{"formula": "Ag3SO4F", "sg": "P-43m, No. 215", "case": "(001)-plane biaxial strain: -1.2%", "xc": "SevenNet-0 (machine-learned potential)", "energy relative to the unstrained cell [meV/atom]": 0.056, "mean in-plane stress, positive in tension [GPa]": -0.079}
{"formula": "TiAl2", "sg": "Pmmn", "case": "+1.5% biaxial strain in the (001) plane", "xc": "PET-OMAD-S (machine-learned potential)", "energy relative to the unstrained cell [meV/atom]": 3.951, "mean in-plane stress, positive in tension [GPa]": 2.445}
{"formula": "Hf2ZrO", "sg": "Cc, No. 9", "case": "(001)-plane biaxial strain: +0.5%", "xc": "MACE-MPA-0 (machine-learned potential)", "energy relative to the unstrained cell [meV/atom]": 0.742, "mean in-plane stress, positive in tension [GPa]": 1.356}
{"formula": "HfTiCSi", "sg": "Pm, No. 6", "case": "(100)-plane biaxial strain: +1%", "xc": "PET-OMAD-S (machine-learned potential)", "energy relative to the unstrained cell [meV/atom]": 2.864, "mean in-plane stress, positive in tension [GPa]": 3.247}
{"formula": "AlGaTe2", "sg": "P4/nmm", "case": "-1.5% biaxial strain in the (001) plane, other dimensions held", "xc": "DFT-r2SCAN", "energy relative to the unstrained cell [meV/atom]": 4.798, "mean in-plane stress, positive in tension [GPa]": -2.254}
{"formula": "Ba2ZrS2Te2", "sg": "I4/mmm", "case": "-3% uniaxial strain along [001]", "xc": "DFT-r2SCAN", "energy relative to the unstrained cell [meV/atom]": 7.498, "uniaxial stress, positive in tension [GPa]": -2.542}
{"formula": "HfTaV2C4", "sg": "C2/m", "case": "+1.5% uniaxial strain along [100]", "xc": "PET-MAD-S 1.6 (machine-learned potential)", "energy relative to the unstrained cell [meV/atom]": 2.293, "uniaxial stress, positive in tension [GPa]": 4.732}
{"formula": "InSc4N5", "sg": "I4/m", "case": "+0.75% biaxial strain in the (001) plane", "xc": "PET-OMat-S (machine-learned potential)", "energy relative to the unstrained cell [meV/atom]": 1.469, "mean in-plane stress, positive in tension [GPa]": 2.617}